Simulation summary

Formula	Symmetry	Case	Method	Remark	Result
hexagonal GaN	-	Ga$_{i}$, spin-polarized, total moment 1 μB at charge state +2 and 0 μB at charge state +1	DFT-r2SCAN	one vibration describes it poorly; such barriers missed their lab check, and real ones can be far lower	Marcus activation energy for electron capture by the defect in charge state +2 0.00 eV; hole capture barrier E$_{b}$ (classical, CCD, initial charge state q = +1) 0.18 eV; nonradiative hole capture barrier in the Marcus approximation, charge state +1 before capture 0.14 eV
α-quartz SiO2	P3221	Cr on Si's site, net spin 3 μB at charge -1 and 4 μB at charge -2, in a metastable form at charge -2	DFT-r2SCAN	one charge would lose its carrier to a band; from an extrapolated curve; such barriers missed their lab check, and real ones can be far lower	Marcus activation energy for electron capture by the defect in charge state -1 0.37 eV